First-principles data

Calculations on La-doped rutile TiO₂ with 2 La replacing Ti and 1 O vacancy per 8 formula units (lowest-energy ordering identified, epitaxial (110) film strained biaxially by 0%, P1, parent rutile axes with a ≤ b) with PBEsol (remark: the same calculation in PBEsol on the r2SCAN+rVV10 structure missed its lab check; the rutile cell is partly reconstructed; for one orientation of the dopants) yield an ion-clamped dielectric constant in the a direction of 4.95, a high-frequency dielectric constant along b of 5.03 and an optical permittivity ε∞ along c of 5.47.
With HSE06, we obtain for the (Ge(Si)–v(O)) defect complex in α-quartz SiO₂ in P3₂21, trigonal (charge +1, spin 1/2, about C1 symmetry, nucleus: O with 1 Si at 1.61 Å and 1 Ge at 1.75 Å, 1.75 Å from the atom with the most spin, the 3rd highest in isotropic coupling's size of 3 such) (remark: this charge is never the stable one) a p contribution to the site's PAW-sphere spin magnetisation of 0.103 electrons.
With ωB97M-V//ωB97X-D3(BJ), we obtain for the gas-phase DEA reaction GeFI + e⁻ → GeI + F⁻ (remark: not checked against measurements) a thermochemical threshold at 0 K of 1.93 eV.
With transition-state theory on rev-vdW-DF2//r²SCAN+rVV10, we obtain for bis(tert-butylimido)bis(dimethylamido)molybdenum adsorbed on a full inhibitor layer of butylphosphonic acid (bound by BuPO3H2 → PC4H10O3* + ½ H2; 5.6 per nm²) on bare TiN(100) (1.78 nm² cell, gas at 10 Pa) (remark: not checked against measurements; its electronic state is in doubt; with estimated vibrations) a base-10 logarithm of the equilibrium fractional coverage of the intact adsorbate at 250 °C, without reactions of -11.7.
Calculations on the nitrogen-on-oxygen substitutional defect in InGaZnO₄ (amorphous) (where the host O had bonds of 1.89, 2.07, 2.13 and 2.15 Å to Ga, Zn, In and Zn, respectively) with HSE06 (remark: a learned potential made the glass; not checked against measurements, and a related check on crystals missed; the RPA puts such levels lower in energy; one site in one model) yield a (1+/1-) charge transition level below the CBM of 0.63 eV.
Calculations on Si (Fd-3m) with Te on 3.12% of the Si sites (1.5×10²¹ cm⁻³) (periodic array of neutral dopants, at the undoped r2SCAN lattice, no spin-orbit coupling) with r2SCAN (remark: not checked against measurements; the mass is rough, as the band is strongly mixed) yield a Fermi-surface band velocity as a fraction of the undoped band's, corrected for folding by the dopant superlattice of 0.97.
With HSE06 on r²SCAN geometries, we obtain for an O atom (bonded to 1 In, 2 Ga and 1 Zn; 3.95 Å from the defect) at interstitial H (charge +1; as a hydroxyl; nearest metals In at 2.5 Å, In at 2.7 Å, Ga at 3.0 Å, In at 3.2 Å and In at 3.3 Å) in amorphous In-Ga-Zn oxide (In:Ga:Zn = 1:4:1) (remark: such values missed their lab check; a learned potential made the glass) a C_Q(¹⁷O) of 2.37 MHz.
Calculations on the gas-phase reaction Rh(MeCp)(chd) → Rh(chd) + MeCp (chd: 1,3-cyclohexadiene) with ωB97M(2)//PBE0-D3(BJ) (remark: not checked against measurements; far from the other functionals; a structure keeps a stray imaginary mode) yield a BDE at 298 K of 486.3 kJ/mol.